Calculated properties

InGaZnO4 in the amorphous phase, In atom (neighbours O at 2.13, 2.16, 2.17, 2.17, 2.18 and 2.20 Å; nearest metal In at 3.09 Å; 4.69 Å from the defect) at an O vacancy (charge +1; the missing O was bonded to 3 In and 1 Ga; nearest metals In at 2.0 Å, In at 2.1 Å, In at 2.4 Å, Ga at 2.4 Å and Ga at 2.9 Å) / HSE06 on r2SCAN geometries (remark: a learned potential made the glass; this form is never the stable one in HSE06) / l = 0 component of the spin population in the atom's PAW augmentation sphere 0.003 electrons / p component of the local spin magnetization in the PAW sphere 0.002 electrons / on-site d spin population (PAW sphere) 0.001 electrons